Computed values

Si (space group Fd-3m, No. 227), ordered alloy formed by replacing 1 out of every 16 Si atoms with Pb, neutral Si15Pb cell of symmetry F-43m, in shear on (111) along [11-2], other stresses relaxed
functional: RPBE
true shear stress (at 21% shear strain): 5.82 GPa
true shear stress (at 24.5% shear strain): 6.05 GPa
true shear stress (at 28% shear strain): 6.30 GPa
true shear stress (at 31.5% shear strain): 6.15 GPa

aluminum nitride AlN (space group P6_3mc, No. 186), ordered alloy formed by replacing 1 out of every 8 Al atoms with Si, wurtzite structure, neutral Al7SiN8 cell of symmetry P3m1, in shear on (10-10) along [-12-10], other stresses relaxed
functional: DFT-PBEsol
true shear stress (at 1.4% shear strain): 1.50 GPa
true shear stress (at 3.5% shear strain): 3.69 GPa
true shear stress (at 7% shear strain): 6.91 GPa
true shear stress (at 10.5% shear strain): 9.55 GPa
true shear stress (at 14% shear strain): 11.9 GPa
true shear stress (at 17.5% shear strain): 13.9 GPa